Simulation summary

We ran DFT (PBEsol) on substitutional In on the Zn site (InZn) (next to 1 Co, 2 Mg and 9 Zn) in CoMgZn11 [P-1] (1-in-22 replacement) and found that its near-Fermi-level density of states (DOS, window half-width ≈ 0.4 eV) is 0.363 states/eV per atom. We ran TASK on the (1 0 1) surface of Al5IrRh4 [P4/mmm] (11.7 Å thick layer) and found that its work function φ is 3.18 eV. When AuPd14Zr [P4/mmm] is calculated with r²SCAN+rVV10, the near-Fermi-level density of states (DOS, window half-width ≈ 0.4 eV) is 1.131 states/eV per atom. We ran HSE06 hybrid DFT on substitutional Au on the Cu site (AuCu) in Cu2MgS4Sb [I-42m] (1-in-8 replacement) (remark: doubtful: the average over energy may be far from the value at the Fermi level itself, and can even change the other way) and found that its near-Fermi-level density of states (DOS, window half-width ≈ 0.4 eV) is 0.242 states/eV per atom. When substitutional N on the S site (NS) (next to 6 Sr) in CaS4Sr3 [P4/mmm] (1-in-16 replacement) is calculated with DD-r²SCANH, the theoretical occupied-unoccupied gap is 3.084 eV, the total spin magnetic moment of the cell is 1 μB and the highest spin magnetic moment among all atomic sites is 0.889 μB. When substitutional Zn on the Fe site (ZnFe) (next to 4 Fe and 4 Si) in gupeiite (Fe3Si) (1-in-24 replacement) is calculated with PBEsol+DMFT, the largest persistent d-electron local moment in the paramagnet is 2.306 μB and the maximum equal-time d-shell moment is 2.579 μB. We ran WC on Bi2GeO5 [Cmc21] (remark: doubtful: it includes the strain energy of another functional's geometry) and found that its enthalpy of formation is -1.46 eV atom⁻¹. When Sb4SeTe5 [Imm2] is calculated with MACE-MPA-0 (machine-learned potential), the lowest optical phonon frequency at Γ (imaginary shown as negative) is -44.60 1/cm.